Within HISS, the N_O defect in a-Ga-Zn-O (Ga/Zn = 2/1) (remark: a learned potential made the glass; not checked against measurements, and a related check on crystals missed; a single hole may be bound too weakly) is found to have a std. dev. of the charge-state transition level ε(+1/0) over sites of 0.29 eV, a std. dev. of the charge-state transition level ε(0/-1) over sites of 0.41 eV, a site-to-site spread (1σ) in the (+1/0) defect level position above Ev of 0.28 eV and a site-to-site spread (1σ) in the (0/-1) defect level position above Ev of 0.50 eV. Within HSE06 (relaxed in HSE06), substitutional N at the O site in a-InGaZnO with In:Ga:Zn = 2:3:1 (remark: a learned potential made the glass; not checked against measurements, and a related check on crystals missed) is found to have a std. dev. of the charge-state transition level ε(+1/0) over sites of 0.58 eV and a site-to-site spread (1σ) in the (+1/0) defect level position above Ev of 0.51 eV. Within r2SCAN meta-GGA, an O vacancy in amorphous Sn-Zn oxide (Sn:Zn = 1:1) (remark: a learned potential made the glass; not checked against measurements; the RPA puts such levels lower in energy; some of its traps are shallow in r2SCAN, and may ionise in a larger cell) is found to have a std. dev. of the charge-state transition level ε(+2/0) over sites of 0.37 eV, a standard deviation over sites of the transition level ε(+2/0), including any exothermic hop at each charge of 0.30 eV and a standard deviation over sites of the +2/0 transition level, both charges at one site of 0.24 eV. Within HSE06 hybrid DFT, hydrogen interstitial defect in amorphous In-Sn-Zn oxide of metal composition In:Sn:Zn = 1:1:1 (remark: a learned potential made the glass; not checked against measurements; the RPA puts such levels lower in energy; some of its traps are shallow in r2SCAN, and may ionise in a larger cell) is found to have a std. dev. of the charge-state transition level ε(+1/-1) over sites of 0.25 eV and a standard deviation over sites of the transition level ε(+1/-1), including any exothermic hop at each charge of 0.27 eV. Within HISS, oxygen interstitial defect in amorphous In-Ga-Zn oxide of metal composition In:Ga:Zn = 3:1:1 (remark: a learned potential made the glass; not checked against measurements, and a related check on crystals missed) is found to have a std. dev. of the charge-state transition level ε(0/-2) over sites of 0.25 eV and a site-to-site spread (1σ) in the (0/-2) defect level position above Ev of 0.23 eV. Within DD-PBE0, two H sitting in one O vacancy of amorphous In-Zn oxide having In:Zn = 1:2 (remark: a learned potential made the glass; not checked against measurements) is found to have a std. dev. of the charge-state transition level ε(+2/0) over sites of 0.19 eV. Within r2SCAN meta-GGA, the N_O defect in a-Ga-Zn-O (Ga/Zn = 1/1) (remark: a learned potential made the glass; not checked against measurements, and a related check on crystals missed; a single hole may be bound too weakly) is found to have a std. dev. of the charge-state transition level ε(+1/0) over sites of 0.38 eV, a std. dev. of the charge-state transition level ε(0/-1) over sites of 0.27 eV, a site-to-site spread (1σ) in the (+1/0) defect level position above Ev of 0.33 eV and a site-to-site spread (1σ) in the (0/-1) defect level position above Ev of 0.27 eV. Within r2SCAN meta-GGA, H at an interstitial site in amorphous In-Sn oxide (In:Sn = 5:1 at. ratio) (remark: a learned potential made the glass; not checked against measurements; the RPA puts such levels lower in energy) is found to have a σ[ε(+1/-1)] over sites (q = -1: hydride only) of 0.25 eV. Cl on O's site in amorphous In-Ga oxide (In:Ga = 3:1) was studied in HSE06 hybrid DFT (remark: a learned potential made the glass; not checked against measurements; some sites trap no further electrons; some of its traps are shallow in r2SCAN, and may ionise in a larger cell), where its std. dev. of the charge-state transition level ε(+1/-1) over sites equals 0.47 eV. interstitial O in amorphous In-Ga-Zn oxide (In:Ga:Zn = 3:2:1) was studied in DD-PBE0 (remark: a learned potential made the glass; not checked against measurements, and a related check on crystals missed), where its std. dev. of the charge-state transition level ε(0/-2) over sites equals 0.20 eV and its site-to-site spread (1σ) in the (0/-2) defect level position above Ev equals 0.20 eV. the Cl_O defect in a-In-Zn-O (In/Zn = 5/1) was studied in HSE06 (relaxed in HSE06) (remark: a learned potential made the glass; not checked against measurements; some sites trap no further electrons; some of its traps are shallow in r2SCAN, and may ionise in a larger cell), where its std. dev. of the charge-state transition level ε(+1/-1) over sites equals 0.41 eV. Within HSE06 (relaxed in HSE06), hydrogen interstitial defect in amorphous In-Ga-Sn oxide of metal composition In:Ga:Sn = 1:1:1 (remark: a learned potential made the glass; not checked against measurements; the RPA puts such levels lower in energy) is found to have a σ[ε(+1/-1)] over sites (q = -1: hydride only) of 0.18 eV. Within HSE06 hybrid DFT, an O vacancy in amorphous In-Zn oxide (In:Zn = 2:1) (remark: a learned potential made the glass; not checked against measurements; the RPA puts such levels lower in energy; some of its traps are shallow in r2SCAN, and may ionise in a larger cell; leaves out sites that trap nothing; at some sites another trap is over 1 eV lower) is found to have a std. dev. of the charge-state transition level ε(+2/0) over sites of 0.30 eV and a standard deviation over sites of the transition level ε(+2/0), including any exothermic hop at each charge of 0.28 eV. interstitial H in amorphous In-Ga-Sn-Zn oxide (In:Ga:Sn:Zn = 2:1:1:2) was studied in HSE06 hybrid DFT (remark: a learned potential made the glass; not checked against measurements; the RPA puts such levels lower in energy; some of its traps are shallow in r2SCAN, and may ionise in a larger cell), where its std. dev. of the charge-state transition level ε(+1/-1) over sites equals 0.22 eV and its standard deviation over sites of the transition level ε(+1/-1), including any exothermic hop at each charge equals 0.23 eV.